crystal; symmetry; theory; result
In₂Ga₂SSe₃; P3m1, trigonal; SevenNet-0+D3(BJ) (machine-learned potential); "G_H 13.32 GPa; aggregate Young's modulus Y (VRH) 35.03 GPa; elastic stiffness c11 70.25 GPa; elastic stiffness c12 30.60 GPa; elastic stiffness c13 13.19 GPa; elastic stiffness c33 44.04 GPa"
Ba₂Li₂CS; P-6m2, hexagonal; PET-MAD-S 1.6 (machine-learned potential); "G_H 22.17 GPa; aggregate Young's modulus Y (VRH) 56.07 GPa; elastic stiffness c11 70.51 GPa; elastic stiffness c12 28.85 GPa; elastic stiffness c13 24.67 GPa; elastic stiffness c33 61.16 GPa"
TiAl3C3; P63/mmc; PET-OMAD-S (machine-learned potential); "G_H 124.4 GPa; aggregate Young's modulus Y (VRH) 301.5 GPa; elastic stiffness c11 347.1 GPa; elastic stiffness c12 130.6 GPa; elastic stiffness c13 81.20 GPa; elastic stiffness c33 301.7 GPa"
CsCl-type VRu; -; PET-OMat-S (machine-learned potential); "G_H 68.56 GPa; aggregate Young's modulus Y (VRH) 186.8 GPa; elastic stiffness c11 285.0 GPa; elastic stiffness c12 197.5 GPa; elastic stiffness c44 92.66 GPa"